Computed values

Within r²SCAN, amorphous In-Ga-Sn-Zn oxide (In:Ga:Sn:Zn = 2:1:1:2) (remark: a learned potential made the glass; not checked against measurements) is found to have a mean coordination number of Sn of 5.85, a mean coordination number of Zn of 4.49 and a mean coordination number of O of 3.61.